Simulation summary

compound, symmetry, system, functional, remark, result
KTlInBr3, Imm2, -, PBEsol, -, highest Γ-point phonon frequency of the simulation cell 122.9 cm⁻¹; mixing enthalpy with respect to Immm KTl2Br3 and Immm KIn2Br3 0.103 meV/atom
Lu2AgO2, I4/mmm, -, MACE-MPA-0 (machine-learned potential), -, highest Γ-point phonon frequency of the simulation cell 530.4 cm⁻¹
Ca3Hf2ZrN6, C2/m, -, HSE06, -, highest Γ-point phonon frequency of the simulation cell 633.0 cm⁻¹; mixing enthalpy with respect to R-3m CaHfN2 and R-3m CaZrN2 0.511 meV/atom
Ca2PbTe3, Immm, -, PET-OMAD-S (machine-learned potential), -, highest Γ-point phonon frequency of the simulation cell 184.3 cm⁻¹
KAlSe2, C2, -, r2SCAN, -, highest Γ-point phonon frequency of the simulation cell 449.7 cm⁻¹
V3Cu2, I4/mmm, -, PET-OMat-S (machine-learned potential), -, highest Γ-point phonon frequency of the simulation cell 301.4 cm⁻¹
Ga4TeS3Se2, Cm, -, HSE06, -, highest Γ-point phonon frequency of the simulation cell 371.1 cm⁻¹
Ba2CoO3, Immm, -, CHGNet 0.3.0 (machine-learned potential), -, highest Γ-point phonon frequency of the simulation cell 336.3 cm⁻¹
Ag2LiAsTe2Se2, C2, -, r2SCAN, -, highest Γ-point phonon frequency of the simulation cell 386.5 cm⁻¹; mixing enthalpy with respect to I-4 Ag2LiAsSe4 and I-4 Ag2LiAsTe4 8.700 meV/atom
NiSe6I2, P-1, -, r²SCAN+rVV10, -, highest Γ-point phonon frequency of the simulation cell 283.8 cm⁻¹
MgZn5S2Te4, Cm, -, r2SCAN, -, highest Γ-point phonon frequency of the simulation cell 315.3 cm⁻¹; mixing enthalpy with respect to Imm2 Zn3STe2 and Imm2 Mg3STe2 -8.297 meV/atom
Ti3Ag5, Amm2, -, HSE12, doubtful, highest Γ-point phonon frequency of the simulation cell 221.2 cm⁻¹; alloy formation energy referenced to the P63/mmc phases of titanium and silver 104.9 meV/atom
Se3S, P1, -, HSE06+D3, -, highest Γ-point phonon frequency of the simulation cell 414.0 cm⁻¹; alloy formation energy referenced to the C2221 phases of sulfur and selenium 20.78 meV/atom
BaSr2O3, Cmcm, -, r²SCAN+D3(BJ), -, highest Γ-point phonon frequency of the simulation cell 472.7 cm⁻¹; mixing enthalpy with respect to P63/mmc BaO and P63/mmc SrO 18.88 meV/atom
LiCuIn2Te2Se2, Fmm2, -, HSE06, -, highest Γ-point phonon frequency of the simulation cell 336.5 cm⁻¹; mixing enthalpy with respect to I-42m LiCuIn2Te4 and I-42m LiCuIn2Se4 15.7 meV/atom
Y3AlN, Pm-3m, -, LDA, -, highest Γ-point phonon frequency of the simulation cell 442.4 cm⁻¹; νH 0.204; longitudinal sound speed in the polycrystalline material 6.338 km s⁻¹; S-wave velocity of the polycrystalline material 3.865 km s⁻¹; elastic Debye temperature θD 464.5 K
Ga4TeSe5, P1, -, PBEsol, -, highest Γ-point phonon frequency of the simulation cell 269.7 cm⁻¹; mixing enthalpy with respect to Cc Ga2Se3 and Cc Ga2Te3 10.50 meV/atom; reciprocal of the direction-averaged inverse hole effective mass 0.202 m_0
Na3Ir3SeS5, Cm, -, HSE06, -, highest Γ-point phonon frequency of the simulation cell 363.1 cm⁻¹; mixing enthalpy with respect to R-3m NaIrS2 and R-3m NaIrSe2 6.597 meV/atom
BaNi2Ge2, Fmmm, -, PET-OMat-S (machine-learned potential), -, highest Γ-point phonon frequency of the simulation cell 249.6 cm⁻¹
IrBiS, P213, -, r2SCAN, -, highest Γ-point phonon frequency of the simulation cell 329.3 cm⁻¹
Ba2ZrSnO6, Fm-3m, -, PBEsol, -, highest Γ-point phonon frequency of the simulation cell 771.5 cm⁻¹
CaLaPS, R3m, -, r2SCAN, -, highest Γ-point phonon frequency of the simulation cell 277.4 cm⁻¹
ordered Zr1.75Ti0.25N, Imm2, -, PET-OMat-S (machine-learned potential), -, highest Γ-point phonon frequency of the simulation cell 523.9 cm⁻¹; mixing enthalpy with respect to P42/mnm Zr2N and P42/mnm Ti2N 20.86 meV/atom
ordered In0.5Ga0.5SeI, P1, -, HSE06+D3(BJ), -, highest Γ-point phonon frequency of the simulation cell 268.1 cm⁻¹; mixing enthalpy with respect to C2/m GaSeI and C2/m InSeI 11.31 meV/atom
Ca4BiTe2Br, I4/mmm, -, PET-OMat-S (machine-learned potential), -, highest Γ-point phonon frequency of the simulation cell 172.3 cm⁻¹
InGaAlPAs2, Cm, -, PBEsol, -, highest Γ-point phonon frequency of the simulation cell 412.4 cm⁻¹; mixing enthalpy with respect to Cm Ga2AlPAs2 and Cm In2AlPAs2 1.637 meV/atom
InGaAlBP4, I-4, -, r2SCAN, -, highest Γ-point phonon frequency of the simulation cell 610.0 cm⁻¹; mixing enthalpy with respect to I-42m Ga2AlBP4 and I-42m In2AlBP4 5.977 meV/atom
RbPbSbBr5Cl, P1, -, PBEsol, -, highest Γ-point phonon frequency of the simulation cell 197.7 cm⁻¹; mixing enthalpy with respect to P312 RbPbSbCl6 and P312 RbPbSbBr6 -0.212 meV/atom
AlBiO3, C2/m, -, r²SCAN+D3(BJ), -, highest Γ-point phonon frequency of the simulation cell 666.4 cm⁻¹
SrAs3, C2/m, -, PBEsol, -, highest Γ-point phonon frequency of the simulation cell 244.8 cm⁻¹
Ca2SbAu, I4/mmm, -, r2SCAN, -, highest Γ-point phonon frequency of the simulation cell 197.5 cm⁻¹
FeBe3, P4/mmm, uniaxial [110] strain of -1.6%, MACE-MPA-0 (machine-learned potential), not the ground state, highest Γ-point phonon frequency of the simulation cell 604.3 cm⁻¹; energy relative to the unstrained structure 1.519 meV/atom; longitudinal stress in uniaxial tension (+) or compression (−) -3.929 GPa